DFT results

Calculations on a N$_{\mathrm{i}}$ center in NiAl (#221) (most favorable position, N surrounded by 2 Ni and 4 Al atoms) with r2SCAN yield a shortest N-Ni distance of 1.85 Å, a shortest N-Al distance of 1.98 Å and a distance of N from the nearest ideal Ni site of 1.43 Å.